Calculated properties

| compound | case | method | remark | result |
|---|---|---|---|---|
| thermal ALD of CuAl on Al/Cu-terminated η2-CuAl(001) (axes b < c < a) from Cu(hfac)(cod), then Al(CH3CH(CH2)CH3)3 | doses: 10 Pa for 2 s then 100 Pa for 10 s, with 5 s purges, cod: 1,5-cyclooctadiene, hfac: hexafluoroacetylacetonate | a mean-field microkinetic model on RPBE//rev-vdW-DF2 (worse than guessing on published processes) | this model missed its lab check; the precursor already loosens a ligand as it lands; the model has no sink for the precursor's carbon, so any that stays limits growth; saturation is unsure, as dense layers rebuild the surface; no growth of CuAl, with solid Al2O3 favoured; that may be false, as this functional puts deposition too far uphill | net growth per cycle (GPC) of Al at 400 °C 0.00 atoms/nm²; net growth per cycle (GPC) of Cu at 400 °C 0.00 atoms/nm² |
| thermal atomic layer deposition of TiAl on the Al-terminated (110) surface of γ-TiAl with a TiCl₄/Al(CH₃)₃/H₂ pulse sequence | doses: 10 Pa for 2 s then 100 Pa for 10 s then 100 Pa for 10 s, with 5 s purges | a mean-field microkinetic model on rev-vdW-DF2 (worse than guessing on published processes) | this model missed its lab check; saturation is unsure, as dense layers rebuild the surface; no growth of TiAl, with solid TiC favoured; that may be false, as this functional puts deposition too far uphill | net growth per cycle (GPC) of Al at 300 °C 0.025 atoms/nm²; net growth per cycle (GPC) of Ti at 300 °C 0.00 atoms/nm² |
| thermal ALD of RuAl on Al-terminated RuAl(100) from RuCl4, then Al(CH3)2Cl, then H2 | doses: 10 Pa for 2 s then 100 Pa for 10 s then 100 Pa for 10 s, with 5 s purges | a mean-field microkinetic model on rev-vdW-DF2 (worse than guessing on published processes) | this model missed its lab check; growth from the precursor alone may be false; saturation is unsure, as dense layers rebuild the surface; by-products leave only because the model's crowding weakens their binding; unlimited, CVD-like growth from an endless supply of gas, off the film's composition, with solid C favoured; not yet steady | net growth per cycle (GPC) of Al at 300 °C 4.4 atoms/nm²; net growth per cycle (GPC) of Ru at 300 °C 2.8 atoms/nm² |
| Ni₂Al₃ thermal ALD (Ni(Me-amd)2/purge/AlI₃/purge/H₂/purge) on the Al-terminated (101̄1) surface of Ni₂Al₃ | doses: 10 Pa for 2 s then 100 Pa for 10 s then 100 Pa for 10 s, with 5 s purges, Me-amd: N,N'-dimethylacetamidinate | a mean-field microkinetic model on r²SCAN+rVV10//rev-vdW-DF2 (worse than guessing on published processes) | this model missed its lab check; growth from the precursor alone may be false; the precursor already loosens a ligand as it lands; the model has no sink for the precursor's carbon, so any that stays limits growth; saturation is unsure, as dense layers rebuild the surface; no growth of Ni2Al3, with solid AlN favoured; that may be false, as this functional puts deposition too far uphill; not yet steady | net growth per cycle (GPC) of Al at 100 °C 0.00 atoms/nm²; net growth per cycle (GPC) of Ni at 100 °C 0.060 atoms/nm² |
| thermal ALD of CuAl2 on Al/Cu-terminated θ-CuAl2(101) from [Cu(Me-amd)]2, then AlH(CH3)2 | doses: 10 Pa for 2 s then 100 Pa for 10 s, with 5 s purges, Me-amd: N,N'-dimethylacetamidinate | a mean-field microkinetic model on optB88-vdW//rev-vdW-DF2 (worse than guessing on published processes) | this model missed its lab check; growth from the precursor alone may be false; the precursor already loosens a ligand as it lands; the model has no sink for the precursor's carbon, so any that stays limits growth; saturation is unsure, as dense layers rebuild the surface; the cycles deposit an excess of the co-reactant's metal, off the film's composition, with solid AlN favoured; the amount may depend on the film's assumed reach; the co-reactant alone keeps depositing its own metal | net growth per cycle (GPC) of Al at 300 °C 280000 atoms/nm²; net growth per cycle (GPC) of Cu at 300 °C 26 atoms/nm² |
| thermal ALD of NiAl on Al-terminated NiAl(100) from NiCp(NO), then Al(N(CH3)2)3, then H2 | doses: 10 Pa for 2 s then 100 Pa for 10 s then 100 Pa for 10 s, with 5 s purges | a mean-field microkinetic model on r²SCAN+rVV10//rev-vdW-DF2 (worse than guessing on published processes) | this model missed its lab check; growth from the precursor alone may be false; the precursor already loosens a ligand as it lands; the model has no sink for the precursor's carbon, so any that stays limits growth; saturation is unsure, as dense layers rebuild the surface; no growth of NiAl, with solid C favoured; that may be false, as this functional puts deposition too far uphill; the co-reactant alone keeps depositing its own metal | net growth per cycle (GPC) of Al at 300 °C 0.00 atoms/nm²; net growth per cycle (GPC) of Ni at 300 °C 0.00 atoms/nm² |